First-principles data

According to PBEsol, NbWO4 (Cmmm) (+2.4% biaxial strain in the (001) plane) has a lattice constant a of 7.156 Å, a lattice constant b of 7.209 Å, a lattice constant c of 2.721 Å, a density of 8.062 g/cm³, a mean distance to the nearest neighbour of 2.023 Å and a shortest distance from W to its first shell of neighbours of 1.990 Å. At the PBE level, LaIr3Si2 (P6/mmm) (-2% biaxial strain in the (0001) plane) shows a lattice constant a of 5.544 Å, a lattice constant c of 3.744 Å, a density of 12.86 g/cm³, a mean distance to the nearest neighbour of 2.586 Å, a shortest distance from La to its first shell of neighbours of 3.201 Å and a longest distance from La to its first shell of neighbours of 3.744 Å. At the PBEsol level, Pb3HgVP4 (P-43m) (at 8 GPa) shows a lattice constant a of 5.980 Å, a density of 7.741 g/cm³, a mean distance to the nearest neighbour of 2.461 Å, a shortest distance from V to its first shell of neighbours of 2.179 Å, a longest distance from V to its first shell of neighbours of 2.179 Å and a change in volume of -10.88 %. Measurements on MoB2 (phase not stated) find a density of 7.78 g/cm³ (X-ray density from lattice constants). According to PBEsol, MoB2 (P6_3/mmc) has a lattice constant a of 2.999 Å, a lattice constant c of 13.87 Å, a density of 7.226 g/cm³, a mean distance to the nearest neighbour of 1.929 Å, a shortest distance from B to its first shell of neighbours of 1.732 Å and a longest distance from B to its first shell of neighbours of 1.845 Å.